Simulation summary

formula & symmetry & system & functional & result & experimental value \\
\hline
tetragonal Ba7YbCu16O16 & I-42m, tetragonal & - & r2SCANh & density 6.25 g/cm³; energy above competing phases 60 meV/atom & - \\
tetragonal TiNiRh2 & P4/mmm, tetragonal & ISPIN = 1 & r2SCAN & density 9.87 g/cm³; cohesive energy 5.66 eV/atom; states at Fermi level 0.806 per eV per atom & - \\
trigonal Mn4FeGe3 & P-31m, trigonal & - & r2SCAN & density 7.38 g/cm³; energy above competing phases -7 meV/atom; cohesive energy 3.83 eV/atom; states at Fermi level 0.38 per eV per atom & - \\
YWO4 & Cmmm & - & r2SCAN+U & density 7.13 g/cm³; energy above competing phases 74 meV/atom & - \\
X1-Sm2SiO5 & - & - & r2SCAN & density 6.40 g/cm³; energy above competing phases -52 meV/atom & density = 6.36 g/cm³ \\
Sr8Cu3In4N5 & Immm & - & r2SCAN & density 5.26 g/cm³; energy above competing phases -8 meV/atom; cohesive energy 3.61 eV/atom; states at Fermi level 0.15 per eV per atom & density = 5.26 g/cm³ (orthorhombic, single crystal, calculated from X-ray cell) \\
rhombohedral Ba3Co10O17 & R-3m, rhombohedral & - & r2SCAN+rVV10 & density 6.49 g/cm³; energy above competing phases 21 meV/atom; cohesive energy 5.21 eV/atom; states at Fermi level 0.45 per eV per atom & - \\
hexagonal V36Rh17C18Sb & P-6m2, hexagonal & - & r2SCAN & density 7.90 g/cm³; energy above competing phases 17 meV/atom; cohesive energy 6.11 eV/atom; states at Fermi level 0.72 per eV per atom & - \\
hexagonal Rh7B3 & P63mc, hexagonal & - & r2SCAN & density 10.78 g/cm³; energy above competing phases 19 meV/atom; cohesive energy 5.93 eV/atom; states at Fermi level 0.96 per eV per atom & density = 10.823 g/cm³ (X-ray) \\
cubic Mg2Zn11 & Pm-3, cubic & - & r2SCAN+rVV10 & density 6.55 g/cm³; energy above competing phases -6 meV/atom; cohesive energy 1.78 eV/atom; states at Fermi level 0.20 per eV per atom & - \\
tetragonal AgHg24Zn7Se32 & I-42m, tetragonal & - & r2SCAN+rVV10 & density 7.52 g/cm³; energy above competing phases 33 meV/atom; cohesive energy 2.20 eV/atom; states at Fermi level 0.19 per eV per atom & - \\
tetragonal Fe4AlSi3 & P4/mmm, tetragonal & - & r2SCAN & density 6.69 g/cm³; energy above competing phases 1 meV/atom; cohesive energy 4.83 eV/atom; states at Fermi level 0.26 per eV per atom & - \\
orthorhombic BaNd4Se6 & Cmcm, orthorhombic & - & r2SCAN+rVV10 & density 6.17 g/cm³; energy above competing phases 17 meV/atom; states at Fermi level 0.30 per eV per atom & - \\
NdVGe3 & P63/mmc & - & r2SCAN & density 7.14 g/cm³; energy above competing phases -3 meV/atom; states at Fermi level 0.15 per eV per atom & - \\
cubic La3In5O12 & Ia-3d, cubic & - & r2SCAN & density 6.57 g/cm³; energy above competing phases 46 meV/atom; cohesive energy 5.41 eV/atom & - \\
monoclinic Cu5Ge2S7 & C2, monoclinic & - & HSE06 & density 4.42 g/cm³ & - \\